Simulation summary

Crystal	Symmetry	Theory	Result
HfTi3Ru2	Amm2	r²SCAN	mean interatomic distance between titanium and its 14 nearest neighbouring atoms 2.947 Å
Hf3TiPt6	Amm2	r²SCAN	mean interatomic distance between titanium and its 14 nearest neighbouring atoms 3.008 Å
HfTi3V6Mo4	Cm, monoclinic	r²SCAN	mean interatomic distance between titanium and its 14 nearest neighbouring atoms 2.871 Å; mean interatomic distance between hafnium and its 14 nearest neighbouring atoms 2.920 Å